Calculated properties

gas-phase reaction CH2CHCHCHCCH → CH2CHCHCCCH + H | optB88-vdW//PBE0-D3(BJ) (remark: not checked against measurements) | ΔH_rxn at 298 K: 397.3 kJ mol⁻¹
gas-phase ligand-exchange reaction MoF5 + SiH2Cl2 → MoClF4 + SiH2ClF | ωB97M-V//ωB97X-D3(BJ) (remark: not checked against measurements) | heat of reaction ΔH at 298 K: -44.6 kJ mol⁻¹ | ΔG of reaction at 100 °C and 1 bar: -44.1 kJ mol⁻¹ | ΔG of reaction at 200 °C and 1 bar: -44.3 kJ mol⁻¹ | ΔG of reaction at 300 °C and 1 bar: -44.5 kJ mol⁻¹ | ΔG of reaction at 400 °C and 1 bar: -44.8 kJ mol⁻¹